GLLB-SC run on ordered Mg₀.₅Hg₀.₅S (R3m) finished: theoretical energy gap = 1.83 eV